First-principles data

formula & space group & method & net spin moment [μB/atom] \\
\hline
RuCo2NiAl4 & P4/mmm & MVS & 0.06 \\